Simulation summary

Crystal, Case, Theory, Remark, Result
amorphous Ga-Zn oxide (Ga:Zn = 5:1), "O atom (bonded to 3 Ga; 3.20 Å from the defect) at interstitial H (charge +1; as a hydroxyl; nearest metals Ga at 2.5 Å, Ga at 2.6 Å, Ga at 2.6 Å, Ga at 2.7 Å and Ga at 3.3 Å)", HSE06 on r2SCAN geometries, such values missed their lab check; a learned potential made the glass; includes a lasting rearrangement of the glass, C_Q(¹⁷O) 6.44 MHz
amorphous oxide of In and Ga in the atomic ratio 2:1, "O atom (bonded to 4 In and 1 Ga at 1.95 to 2.56 Å), defect-free, quenched sample 8", DFT-r2SCAN, such values missed their lab check; a learned potential made the glass, C_Q(¹⁷O) 1.73 MHz; quadrupolar asymmetry parameter ηQ 0.88
amorphous In-Ga-Zn-O (In:Ga:Zn = 5:1:3), "O atom (bonded to 2 In and 2 Zn; 3.35 Å from the defect) at an O vacancy holding one H (charge -1; as H on metal; the missing O was bonded to 2 In and 2 Zn; nearest metals In at 1.7 Å, In at 2.0 Å, Zn at 2.3 Å, Zn at 2.9 Å and Ga at 3.6 Å)", LAK on r2SCAN geometries, "such values missed their lab check; a learned potential made the glass; it may ionize in a larger cell; metals trap two of the electrons, and in HSE06 such forms are almost never as stable as charge +1", C_Q(¹⁷O) -0.96 MHz
amorphous oxide of In and Zn in the atomic ratio 5:1, "O atom (neighbours Zn at 1.92 Å (which has 4 O), In at 2.04 Å (4 O), In at 2.04 Å (5 O); 2.53 Å from the defect) at interstitial H (charge -1; as H on metal; nearest metals In at 1.9 Å, In at 2.0 Å, In at 2.9 Å, Zn at 3.1 Å and Zn at 3.4 Å)", LAK on r2SCAN geometries, such values missed their lab check; a learned potential made the glass; usually not the lowest form at this charge, C_Q(¹⁷O) 4.41 MHz; quadrupolar asymmetry parameter ηQ 0.31
amorphous oxide of In and Ga in the atomic ratio 1:5, "O atom (bonded to 3 Ga; 3.30 Å from the defect) at an O vacancy holding two H (charge 0; as two H on metals; the missing O was bonded to 3 Ga; nearest metals Ga at 2.0 Å, Ga at 2.1 Å, Ga at 2.5 Å, Ga at 3.4 Å and In at 3.5 Å)", LAK on r2SCAN geometries, such values missed their lab check; a learned potential made the glass, C_Q(¹⁷O) 6.28 MHz
amorphous In-Ga-Zn-O (In:Ga:Zn = 1:3:6), "O atom (bonded to 2 Ga and 1 Zn at 1.79 to 1.95 Å), defect-free, quenched sample 8", HSE06 on r2SCAN geometries, such values missed their lab check; a learned potential made the glass, C_Q(¹⁷O) 4.18 MHz
amorphous oxide of In and Zn in the atomic ratio 2:1, "O atom (bonded to 4 In; 3.00 Å from the defect) at an O vacancy with one H 3.7 Å away (charge -1; as H on metal; the missing O was bonded to 1 In and 2 Zn; the metals nearest to the vacant site are Zn at 1.7 Å, In at 1.8 Å, Zn at 1.8 Å, Zn at 3.0 Å and In at 3.4 Å)", HSE06 on r2SCAN geometries, "such values missed their lab check; a learned potential made the glass; it may ionize in a larger cell; metals trap two of the electrons, and in HSE06 such forms are almost never as stable as charge +1", C_Q(¹⁷O) -2.32 MHz
amorphous oxide of In and Ga in the atomic ratio 1:2, "O atom (bonded to 1 In and 2 Ga; 3.13 Å from the defect) at an O vacancy (charge +2; the missing O was bonded to 2 In and 1 Ga; nearest metals Ga at 2.1 Å, In at 2.2 Å, In at 2.4 Å, Ga at 2.9 Å and Ga at 3.4 Å)", HSE06 on r2SCAN geometries, such values missed their lab check; a learned potential made the glass, C_Q(¹⁷O) 4.81 MHz